{"formula": "AlPt2YSi", "sg": "P4/nmm", "xc": "r2SCAN", "width of the energy range where the principal components of Re ε differ in sign [eV]": 0.00, "absorptive part ε2 of the interband dielectric function averaged from 800 to 2500 nm": 34}